Al₂Ag₂Ta₂C in R-3m, No. 166 by DFT-r2SCAN -> density 9.87 g/cm³, cohesive energy 5.55 eV/atom, states at Fermi level 0.169 per eV per atom
CdW₂Ti in P4/nmm, No. 129 by DFT-r2SCAN -> volume 17.3 Å³ per atom
W₁₈Si₃₆H in Pmm2, No. 25, ISPIN = 1 by DFT-r2SCAN -> volume 13.2 Å³ per atom
Sr₂₃SiO₂₄ in Pm, No. 6, neutral vacant strontium site by DFT-r2SCAN -> change of the net moment by a vacancy 0.00 μB
GaZn₁₅Mg₁₅NaTe₃₂ in P1, No. 1 by HSEsol -> calculated band gap 2.24 eV
Nb₂ZrC₂ in Immm, No. 71 by DFT-r2SCAN -> resistivity at 300 K of a square wire 8 nm wide in r2SCAN 21.1 μΩ cm
Al₃₀MgO₄₅ in R3, No. 146, neutral vacant aluminum site, in the aluminum-rich limit by DFT-r2SCAN -> formation energy 3.03 eV
CsHfZrTi4GaSi9Te2 in Pm by r²SCAN+rVV10 -> bulk modulus 97 GPa
SnNb₂B₃(100) surface in Cmmm, No. 65, slab: large by learned potential, on a structure that it relaxed and DFT didn't -> adsorption energy of H by a learned potential, on a structure that it relaxed and DFT didn't -0.60 eV
Ba₅Sb₂O₂ in Pbam, No. 55 by DFT-r2SCAN -> volume 33.4 Å³ per atom
Ge₄V₂O₁₃ in C2, No. 5 by r²SCAN+U -> volume 15.7 Å³ per atom
In₂ZnAs₂Te in P3m1, No. 156 by r²SCAN+rVV10 -> bulk modulus 57 GPa
Si₃₅C₃₇ in Pm, No. 6 by DFT-HSE06 -> calculated band gap 1.48 eV
Au₂Ta₂TiC₂ in R-3m, No. 166 by DFT-r2SCAN (remark: with spin-orbit coupling) -> energy above competing phases 37 meV/atom
ScCsTeSe in P6₃mc, No. 186 by DFT-HSE06 -> calculated band gap 1.62 eV
Ra2P2S6 in R-3m, (0001) surface by r²SCAN+rVV10 -> ionization energy 5.67 eV